Computed values

| Formula | Space group | System | Theory | Hole conductivity effective mass (directional harmonic mean) [m₀] |
|---|---|---|---|---|
| C$_7$H$_3$IN$_4$ | P2$_1$, #4 | at 3 GPa | rVV10 | 1.031 |